DFT results

| Crystal | Symmetry | Functional | Result |
|---|---|---|---|
| Fe5Ge | Cmmm | r2SCAN meta-GGA | mean Bader charge (Fe) 0.08 e; mean Bader charge (Ge) -0.42 e |
| C₆H₁₃Cl₂NO₅ | P2₁, no. 4 | r2SCAN+rVV10 | mean Bader charge (C) 0.65 e; mean Bader charge (H) 0.30 e; mean Bader charge (O) -1.23 e; mean Bader charge (N) -1.17 e; mean Bader charge (Cl) -0.24 e |
| Eu(HF)(BF₄)₂F | P2₁/m, no. 11 | r2SCAN meta-GGA | mean Bader charge (Eu) 2.42 e; mean Bader charge (B) 2.53 e; mean Bader charge (H) 0.77 e; mean Bader charge (F) -0.82 e |
| (HCl)2(Br2) | P-1 | r2SCAN+rVV10 | mean Bader charge (H) 0.35 e; mean Bader charge (Br) -0.02 e; mean Bader charge (Cl) -0.33 e |
| MgInGa6 | Pmm2 | r2SCAN meta-GGA | mean Bader charge (Mg) 1.50 e; mean Bader charge (In) 0.23 e; mean Bader charge (Ga) -0.29 e |
| Ca₆As₂PBr₃ | C2/m, no. 12 | r2SCAN+rVV10 | mean Bader charge (Ca) 1.46 e; mean Bader charge (As) -2.01 e; mean Bader charge (P) -2.05 e; mean Bader charge (Br) -0.89 e |
| La₃PtNTe | P2₁/m, no. 11 | r2SCAN+rVV10 | mean Bader charge (La) 1.62 e; mean Bader charge (Pt) -1.81 e; mean Bader charge (N) -1.66 e; mean Bader charge (Te) -1.37 e |
| Cs3TlMn2I8 | P-3m1 | r2SCAN+U+rVV10 | mean Bader charge (Cs) 0.86 e; mean Bader charge (Tl) 0.57 e; mean Bader charge (Mn) 1.16 e; mean Bader charge (I) -0.68 e |
| TlCrO4F | C2/m | r2SCAN meta-GGA | mean Bader charge (Tl) 1.89 e; mean Bader charge (Cr) 2.23 e; mean Bader charge (O) -0.86 e; mean Bader charge (F) -0.66 e |
| MnCoNiGa | F-43m | r2SCAN meta-GGA | mean Bader charge (Mn) 0.58 e; mean Bader charge (Co) -0.29 e; mean Bader charge (Ni) -0.49 e; mean Bader charge (Ga) 0.20 e |
| Ag5Sn2Se7 | C2 | r2SCAN+rVV10 | mean Bader charge (Ag) 0.34 e; mean Bader charge (Sn) 1.25 e; mean Bader charge (Se) -0.60 e |
| Mg₆NiIn₂ | P6̄2m, no. 189 | r2SCAN meta-GGA | mean Bader charge (Mg) 1.42 e; mean Bader charge (Ni) -3.91 e; mean Bader charge (In) -2.31 e |
| Cd₃Mn₂Te₅ | I4̄m2, no. 119 | r2SCAN+rVV10 | mean Bader charge (Cd) 0.61 e; mean Bader charge (Mn) 0.97 e; mean Bader charge (Te) -0.75 e |
| SrGdCuTe₂S | Cmcm, no. 63 | r2SCAN+rVV10 | mean Bader charge (Sr) 1.50 e; mean Bader charge (Gd) 1.77 e; mean Bader charge (Cu) 0.26 e; mean Bader charge (Te) -1.13 e; mean Bader charge (S) -1.28 e |
| YNiAl₃ | Pnma, no. 62 | r2SCAN meta-GGA | mean Bader charge (Y) 1.49 e; mean Bader charge (Ni) -3.66 e; mean Bader charge (Al) 0.72 e |
| PbTcO₄I | C2/m, no. 12 | r2SCAN+rVV10 | mean Bader charge (Pb) 1.37 e; mean Bader charge (Tc) 2.61 e; mean Bader charge (O) -0.88 e; mean Bader charge (I) -0.46 e |
| Ce₂Fe₁₇H₃ | R3̄m, no. 166 | r2SCAN meta-GGA | mean Bader charge (Ce) 1.45 e; mean Bader charge (Fe) -0.08 e; mean Bader charge (H) -0.50 e |
| Bi₃Te | Pmmn, no. 59 | r2SCAN+rVV10 | mean Bader charge (Bi) 0.15 e; mean Bader charge (Te) -0.44 e |
| C₈H₁₁Cl₂CuN₂ | P1̄, no. 2 | r2SCAN+rVV10 | mean Bader charge (N) -1.31 e; mean Bader charge (H) 0.16 e; mean Bader charge (Cu) 0.72 e; mean Bader charge (C) 0.19 e; mean Bader charge (Cl) -0.70 e |
| BaCoNpO₆ | P312, no. 149 | r2SCAN+U | mean Bader charge (Ba) 1.70 e; mean Bader charge (Co) 1.51 e; mean Bader charge (Np) 2.91 e; mean Bader charge (O) -1.02 e |
| Y4P3Se | I4/mmm | r2SCAN meta-GGA | mean Bader charge (Y) 1.83 e; mean Bader charge (P) -1.94 e; mean Bader charge (Se) -1.50 e |
| C₆H₆CdN₄ | P1̄, no. 2 | r2SCAN+rVV10 | mean Bader charge (Cd) 1.23 e; mean Bader charge (C) 0.63 e; mean Bader charge (N) -1.39 e; mean Bader charge (H) 0.09 e |
| V2FeGa | F-43m | r2SCAN meta-GGA | mean Bader charge (V) 0.58 e; mean Bader charge (Fe) -0.61 e; mean Bader charge (Ga) -0.55 e |
| C₁₂H₈CdN₄O₂ | P2₁/c, no. 14 | r2SCAN+rVV10 | mean Bader charge (Cd) 1.31 e; mean Bader charge (C) 0.41 e; mean Bader charge (O) -1.24 e; mean Bader charge (N) -1.10 e; mean Bader charge (H) 0.08 e |